| Crystal | Symmetry | Case | Theory | Result |
|---|---|---|---|---|
| Ru3Ge7 | Im-3m | - | r2SCAN | density ρ 8.25 g/cm^3; energy relative to competing phases 88 meV per atom; atomization energy per atom 4.76 eV atom⁻¹; density of states at the Fermi energy 0.42 per eV per atom |
| h-HfRuP | - | spin-restricted | r2SCAN | atomic volume 15 Å³ per atom |
| ordered Cu2Hg0.6Zn0.4SnS4 | C2 | - | HSE06 | total magnetic moment per atom 0.0 Bohr magnetons per atom |
| CdSiAsP | I212121 | (110) facet | band alignment (HSE06, as a correction to r2SCAN+rVV10) | lower of the HSE06 electron and hole injection barriers from CdTe -0.18 eV; VBO for holes coming from CdTe (HSE06, most stable face) -0.18 eV; E_CBM − E_CBM(CdTe) for the most stable facet in HSE06 0.44 eV |
| GdCuZn2 | Cmcm | - | r2SCAN | formation enthalpy -0.3 eV atom⁻¹ |
| Ga7Sb(BF4)8 | I-42m | - | HSE06 | calculated band gap 1.9 eV |
| Ti5TaC5 | C2/m | (20-1) facet | r2SCAN | surface energy γ 2.0 J m⁻² |
| Bi2SeS2 | Pnma | - | r2SCAN+rVV10 | atomic volume 26 Å³ per atom |
| AgIn5S8 | Pmma | (110) facet | r2SCAN | surface energy γ 0.5 J m⁻² |
| ordered Sn0.75Ge0.25 | P-4m2 | (102) facet | r2SCAN+rVV10 | surface energy γ 0.8 J m⁻² |
| Sn2As2Te5 | P-3m1 | neutral As vacancy defect | r2SCAN+rVV10 | change in net spin moment caused by a single vacancy 0.00 Bohr magnetons |
| SrZrGeO5 | C2/c | - | HSE06 | calculated smallest direct band-gap energy E_g,dir 5.52 eV |
| EuHfN2 | R-3m | - | r2SCAN | formation enthalpy -1.8 eV atom⁻¹ |
| ordered Mg0.25Hg0.25Cd0.5Te | I-42m | - | r2SCANh | calculated band gap 1.7 eV |
| K3Sb2Cl9 | Pnma | - | r2SCAN+rVV10 | total magnetic moment per atom 0.0 Bohr magnetons per atom |
| Ag2SeCl6 | R-3 | - | r2SCAN+D4 | modulus of rigidity 9 GPa; Young's modulus 23 GPa |